[GW (G₀W₀@PBE)] GaAlN2 (P3m1, #156), in the InAlN2 lattice: calculated band gap = 2.5 eV
[DFT-PBEsol] Co2PtPdSi2 (P-4m2, #115), +4.5% uniaxial deformation along [001], cell otherwise fixed: calculated band gap = 0.0 eV
[rVV10] ScInNb2S4Se4, sheet: calculated band gap = 0.0 eV
[DFT (LDA)] RbYCdN2 (P222, #16): calculated band gap = 0.3 eV
[BLYP] BiSbS3, sheet: calculated band gap = 1.2 eV
[HSE06@PBE] WGeO4 (Pnna), -1% biaxial strain in the (010) plane: calculated band gap = 2.2 eV
[DFT-PBEsol] Ge3Si3N8 (R3, #146): calculated band gap = 3.1 eV
[GW (G₀W₀@PBEsol)] 3C-SiC (F-43m), +1.5% uniaxial strain along [110]: calculated band gap = 2.1 eV [experiment: unstrained SiC (β (cubic, diamond-type), F-43m): band gap = 2.2 eV]
[r2SCAN+rVV10] monoclinic InSe (C2/m): calculated band gap = 0.9 eV [experiment: InSe (phase not stated): band gap = 1.27 eV (single crystal, n-type, long-wavelength photoresponse cut-off, photocurrent spectrum cut-off)]
[GW (G₀W₀@PBE)] WMoSSe3 (P3m1), -1% biaxial strain in the (0001) plane: calculated band gap = 1.2 eV
[DFT-r2SCAN] KAgSiF6 (F-43m, #216): calculated band gap = 3.8 eV
[DFT (LDA)] GeSi7 (P-43m, #215), (001) plane strained biaxially by -2.25% (remark: doubtful: the gap is so narrow that the bands may be crossed or inverted): calculated band gap = 0.1 eV
[PBE+D3(BJ)] Si2GeO6 (C222, #21), (001) biaxial strain, ε∥ = +2%, ε⊥ = 0: calculated band gap = 4.4 eV
[PBE+D3(BJ)] K3BrI2 (P-3m1, #164): calculated band gap = 3.8 eV
[GW (G₀W₀@PBE)] h-ScN: calculated band gap = 1.5 eV [experiment: ScN (Fm-3m): band gap = 0.9 eV]
[DFT-PBE] HfTi2O6 (P-3m1, #164): calculated band gap = 1.5 eV